Computed values

the reaction W(C6H6)2* → W(cyclo[CCHCHCHCHCH])(C6H6)* + H* on Si-terminated tetragonal WSi2(112); harmonic transition-state theory on r2SCAN+rVV10//rev-vdW-DF2 (remark: the same calculation in rev-vdW-DF2 missed its lab check on barriers; the barrier may be too low, as DFT didn't follow the whole path; the barrier may be far too high, as the path may not begin at the reactant's lowest pose; no saddle, as the path falls straight to the products); decadic logarithm of the forward rate coefficient in s⁻¹ at 200 °C: 10.4; decadic logarithm of the forward rate coefficient in s⁻¹ at 300 °C: 10.8; decadic logarithm of the forward rate coefficient in s⁻¹ at 400 °C: 11.1; log10 of the reverse reaction rate per site in s⁻¹ at unit coverages and 300 °C: -12.1; log10 of the reaction probability per incident gas molecule at 300 °C: 0.0
elementary step NH2N* + * → NH2* + N* on Rh(211); harmonic transition-state theory on r2SCAN+rVV10//rev-vdW-DF2 (remark: the same calculation in rev-vdW-DF2 missed its lab check on barriers; the slab's lower magnetic state isn't used); decadic logarithm of the forward rate coefficient in s⁻¹ at 200 °C: 8.3; decadic logarithm of the forward rate coefficient in s⁻¹ at 300 °C: 9.0; decadic logarithm of the forward rate coefficient in s⁻¹ at 400 °C: 9.4; log10 of the reverse reaction rate per site in s⁻¹ at unit coverages and 300 °C: -6.9
breakdown of CH3C(CH)(O)C(CH)CH2 already adsorbed on ruthenium (10-11) into CH3C(O)C(CH)CH2* and CH*; harmonic transition-state theory on RPBE//rev-vdW-DF2; decadic logarithm of the forward rate coefficient in s⁻¹ at 200 °C: 7.9; decadic logarithm of the forward rate coefficient in s⁻¹ at 300 °C: 8.9; decadic logarithm of the forward rate coefficient in s⁻¹ at 400 °C: 9.6; log10 of the reverse reaction rate per site in s⁻¹ at unit coverages and 300 °C: -4.6
the reaction SiClF2* → SiF2* + Cl* on Si-terminated NiSi2(111); harmonic transition-state theory on rev-vdW-DF2 (remark: this method missed its lab check on barriers); decadic logarithm of the forward rate coefficient in s⁻¹ at 200 °C: 4.0; decadic logarithm of the forward rate coefficient in s⁻¹ at 300 °C: 5.4; decadic logarithm of the forward rate coefficient in s⁻¹ at 400 °C: 6.5; log10 of the reverse reaction rate per site in s⁻¹ at unit coverages and 300 °C: 6.8
reaction Ir(C2H4)2(Cp)* + O* → Ir(C2H4)2* + cyclo[CH(O)CHCHCHCH]* on Ir(111); harmonic transition-state theory on RPBE//rev-vdW-DF2 (remark: only an estimate, as no saddle converged); log10 of the forward rate constant in site⁻¹ s⁻¹ at 200 °C and unit coverages: 1.7; log10 of the forward rate constant in site⁻¹ s⁻¹ at 300 °C and unit coverages: 3.6; log10 of the forward rate constant in site⁻¹ s⁻¹ at 400 °C and unit coverages: 4.9; log10 of the reverse reaction rate per site in s⁻¹ at unit coverages and 300 °C: -8.6
Al(CH3)Br2(ads) → Al(CH3)Br(ads) + Br(ads) on Al-terminated Al3Ti(110); harmonic transition-state theory on RPBE//rev-vdW-DF2; decadic logarithm of the forward rate coefficient in s⁻¹ at 200 °C: 11.2; decadic logarithm of the forward rate coefficient in s⁻¹ at 300 °C: 11.4; decadic logarithm of the forward rate coefficient in s⁻¹ at 400 °C: 11.6; log10 of the reverse reaction rate per site in s⁻¹ at unit coverages and 300 °C: 11.6; log10 of the reaction probability per incident gas molecule at 300 °C: 0.0
Ti(HCl)(NH2)* dissociation into Ti(NH2)* and HCl* on the N/Ti-terminated TiN(100) surface; harmonic transition-state theory on optB88-vdW//rev-vdW-DF2 (remark: the same calculation in rev-vdW-DF2 missed its lab check on barriers; freeing the products takes more than this barrier; a reactant or product has no intact minimum); decadic logarithm of the forward rate coefficient in s⁻¹ at 200 °C: 7.4; decadic logarithm of the forward rate coefficient in s⁻¹ at 300 °C: 8.4; decadic logarithm of the forward rate coefficient in s⁻¹ at 400 °C: 9.1
reaction Al(dmap)(CH3)* → Al(dmap)* + CH3* on Al/Ni-terminated NiAl(110), dmap: 1-dimethylamino-2-propoxide; harmonic transition-state theory on RPBE//rev-vdW-DF2; decadic logarithm of the forward rate coefficient in s⁻¹ at 200 °C: 3.6; decadic logarithm of the forward rate coefficient in s⁻¹ at 300 °C: 5.3; decadic logarithm of the forward rate coefficient in s⁻¹ at 400 °C: 6.5; log10 of the reverse reaction rate per site in s⁻¹ at unit coverages and 300 °C: 10.1
reaction Cu(P(CH3)3)(Cp)* + O* → Cu(cyclo[CCHCHCHCH])(P(CH3)3)* + OH* on Cu(111); harmonic transition-state theory on rev-vdW-DF2 (remark: this method missed its lab check on barriers; a lower minimum lies just before the saddle); log10 of the forward rate constant in site⁻¹ s⁻¹ at 200 °C and unit coverages: 11.4; log10 of the forward rate constant in site⁻¹ s⁻¹ at 300 °C and unit coverages: 11.7; log10 of the forward rate constant in site⁻¹ s⁻¹ at 400 °C and unit coverages: 11.9
SiCl2N(CH3)2(a) → N(CH3)2(a) + SiCl2(a) on the Si-terminated (111) surface of TiSi2 with the C54 structure; harmonic transition-state theory on rev-vdW-DF2 (remark: this method missed its lab check on barriers); decadic logarithm of the forward rate coefficient in s⁻¹ at 200 °C: 6.7; decadic logarithm of the forward rate coefficient in s⁻¹ at 300 °C: 8.0; decadic logarithm of the forward rate coefficient in s⁻¹ at 400 °C: 8.9; log10 of the reverse reaction rate per site in s⁻¹ at unit coverages and 300 °C: 10.6
reaction Ir(acac)2* + H* → Ir(acac)* + Hacac* on Si-terminated IrSi(011) (axes b < a < c), Hacac: acetylacetone (enol), acac: acetylacetonate; harmonic transition-state theory on rev-vdW-DF2 (remark: this method missed its lab check on barriers; a much lower path may exist; only an estimate, as no saddle converged); log10 of the forward rate constant in site⁻¹ s⁻¹ at 200 °C and unit coverages: -7.5; log10 of the forward rate constant in site⁻¹ s⁻¹ at 300 °C and unit coverages: -4.2; log10 of the forward rate constant in site⁻¹ s⁻¹ at 400 °C and unit coverages: -1.8; log10 of the reverse reaction rate per site in s⁻¹ at unit coverages and 300 °C: -2.2
Cl atom transfer from adsorbed MoCl2 to the Si-terminated (112) surface of tetragonal MoSi2, leaving MoCl*; harmonic transition-state theory on r2SCAN+rVV10//rev-vdW-DF2 (remark: the same calculation in rev-vdW-DF2 missed its lab check on barriers); decadic logarithm of the forward rate coefficient in s⁻¹ at 200 °C: 3.9; decadic logarithm of the forward rate coefficient in s⁻¹ at 300 °C: 5.4; decadic logarithm of the forward rate coefficient in s⁻¹ at 400 °C: 6.5; log10 of the reverse reaction rate per site in s⁻¹ at unit coverages and 300 °C: 3.5
reaction MoCp(CO)2* → Mo(CO)2* + (Cp)* on Mo(111); harmonic transition-state theory on rev-vdW-DF2 (remark: this method missed its lab check on barriers; DFT didn't follow the whole path); decadic logarithm of the forward rate coefficient in s⁻¹ at 200 °C: -0.8; decadic logarithm of the forward rate coefficient in s⁻¹ at 300 °C: 1.8; decadic logarithm of the forward rate coefficient in s⁻¹ at 400 °C: 3.6; log10 of the reverse reaction rate per site in s⁻¹ at unit coverages and 300 °C: 1.5
CHCC(ads) → CCC(ads) + H(ads) on Si-terminated TaSi2(10-12); harmonic transition-state theory on RPBE//rev-vdW-DF2 (remark: the surface itself rearranges); decadic logarithm of the forward rate coefficient in s⁻¹ at 200 °C: 0.5; decadic logarithm of the forward rate coefficient in s⁻¹ at 300 °C: 2.7; decadic logarithm of the forward rate coefficient in s⁻¹ at 400 °C: 4.3; log10 of the reverse reaction rate per site in s⁻¹ at unit coverages and 300 °C: 5.2
SiN* dissociation to N* and Si* on γ-TiAl(110) with Al termination; harmonic transition-state theory on optB88-vdW//rev-vdW-DF2 (remark: the same calculation in rev-vdW-DF2 missed its lab check on barriers); decadic logarithm of the forward rate coefficient in s⁻¹ at 200 °C: 10.0; decadic logarithm of the forward rate coefficient in s⁻¹ at 300 °C: 10.5; decadic logarithm of the forward rate coefficient in s⁻¹ at 400 °C: 10.9; log10 of the reverse reaction rate per site in s⁻¹ at unit coverages and 300 °C: 9.4
the reaction SiHCH2CHCH2* → CH2CHCH2* + SiH* on Si-terminated MnP-type RhSi(011) (axes b < a < c); harmonic transition-state theory on rev-vdW-DF2 (remark: this method missed its lab check on barriers); decadic logarithm of the forward rate coefficient in s⁻¹ at 200 °C: 9.4; decadic logarithm of the forward rate coefficient in s⁻¹ at 300 °C: 10.3; decadic logarithm of the forward rate coefficient in s⁻¹ at 400 °C: 10.9; log10 of the reverse reaction rate per site in s⁻¹ at unit coverages and 300 °C: 11.5
the reaction RuF* → Ru* + F* on Ru/Si-terminated CsCl-type RuSi(110); harmonic transition-state theory on optB88-vdW//rev-vdW-DF2 (remark: the same calculation in rev-vdW-DF2 missed its lab check on barriers); decadic logarithm of the forward rate coefficient in s⁻¹ at 200 °C: 4.9; decadic logarithm of the forward rate coefficient in s⁻¹ at 300 °C: 6.2; decadic logarithm of the forward rate coefficient in s⁻¹ at 400 °C: 7.1; log10 of the reverse reaction rate per site in s⁻¹ at unit coverages and 300 °C: 6.5
*CHCCHCCH → *CHCCHCC + *H on the Al/Co-terminated CoAl(110) facet; harmonic transition-state theory on RPBE//rev-vdW-DF2; decadic logarithm of the forward rate coefficient in s⁻¹ at 200 °C: 5.1; decadic logarithm of the forward rate coefficient in s⁻¹ at 300 °C: 6.5; decadic logarithm of the forward rate coefficient in s⁻¹ at 400 °C: 7.6; log10 of the reverse reaction rate per site in s⁻¹ at unit coverages and 300 °C: 5.2
cleavage of acac* into CH3C(O)CHC(CH2)O* and H* on Co/Si-terminated CoSi(100), acac: acetylacetonate; harmonic transition-state theory on r2SCAN+rVV10//rev-vdW-DF2 (remark: the same calculation in rev-vdW-DF2 missed its lab check on barriers; the slab's lower magnetic state isn't used); decadic logarithm of the forward rate coefficient in s⁻¹ at 200 °C: 6.2; decadic logarithm of the forward rate coefficient in s⁻¹ at 300 °C: 7.4; decadic logarithm of the forward rate coefficient in s⁻¹ at 400 °C: 8.2; log10 of the reverse reaction rate per site in s⁻¹ at unit coverages and 300 °C: 8.1
surface reaction SiBr2CH3_ads → CH3_ads + SiBr2_ads on NbSi2(10-12), Si termination; harmonic transition-state theory on RPBE//rev-vdW-DF2; decadic logarithm of the forward rate coefficient in s⁻¹ at 200 °C: 1.5; decadic logarithm of the forward rate coefficient in s⁻¹ at 300 °C: 3.4; decadic logarithm of the forward rate coefficient in s⁻¹ at 400 °C: 4.7; log10 of the reverse reaction rate per site in s⁻¹ at unit coverages and 300 °C: 4.2
formation of Al(N(CH3)2)2* and acac* from (acac)Al(N(CH3)2)2* on Al3Sc(111) terminated by both Al and Sc atoms, acac: acetylacetonate; harmonic transition-state theory on rev-vdW-DF2 (remark: this method missed its lab check on barriers; DFT didn't follow the whole path); decadic logarithm of the forward rate coefficient in s⁻¹ at 200 °C: 4.5; decadic logarithm of the forward rate coefficient in s⁻¹ at 300 °C: 6.0; decadic logarithm of the forward rate coefficient in s⁻¹ at 400 °C: 7.1; log10 of the reverse reaction rate per site in s⁻¹ at unit coverages and 300 °C: 4.4; log10 of the reaction probability per incident gas molecule at 300 °C: 0.0
*Al(CH3)F → *Al(CH3) + *F on the Al/Rh-terminated RhAl(110) facet; harmonic transition-state theory on RPBE//rev-vdW-DF2; decadic logarithm of the forward rate coefficient in s⁻¹ at 200 °C: 5.9; decadic logarithm of the forward rate coefficient in s⁻¹ at 300 °C: 7.2; decadic logarithm of the forward rate coefficient in s⁻¹ at 400 °C: 8.1; log10 of the reverse reaction rate per site in s⁻¹ at unit coverages and 300 °C: 11.2
elementary step Al(N(CH3)2)3F* → Al(N(CH3)2)2F* + N(CH3)2* over the Al-terminated (110) surface of Al3Ta; harmonic transition-state theory on r2SCAN+rVV10//rev-vdW-DF2 (remark: the same calculation in rev-vdW-DF2 missed its lab check on barriers; the barrier may be too low, as DFT didn't follow the whole path); decadic logarithm of the forward rate coefficient in s⁻¹ at 200 °C: 10.5; decadic logarithm of the forward rate coefficient in s⁻¹ at 300 °C: 11.0; decadic logarithm of the forward rate coefficient in s⁻¹ at 400 °C: 11.3; log10 of the reverse reaction rate per site in s⁻¹ at unit coverages and 300 °C: 1.1